First-principles data

r2SCAN+rVV10 run on initially bare GaN(10-10), after adsorbing 4.1 HBr per nm², 0.99 nm² cell (remark: from a provisional projection) finished: pre-modification mean ICOHP of the back bonds to Ga that survive, at surface N that becomes bonded to 1 added H = -7.05 eV, bond-averaged ICOHP for intact back bonds from surface N with 1 added H to neighboring Ga, after modification = -5.62 eV